Within r²SCAN+rVV10, LiAu₂Br₅ (P1) is found to have a nearest neighbours (Au–Br) of 2.43 Å and a nearest neighbours (Li–Br) of 2.52 Å.